Simulation summary

## Ti$_{3}$MnGa$_{2}$C$_{2}$ (P3m1)
r2SCAN+SOC results
magnetocrystalline anisotropy energy per unit volume: -0.14 MJ/m³
E$_{MCA}$: -0.089 meV per magnetic atom

## WS$_{2}$/BiTeBr van der Waals heterostructure
r2SCAN+rVV10 with HSE06 band edges results
conduction band lineup (top layer measured from the bottom layer): 1.857 eV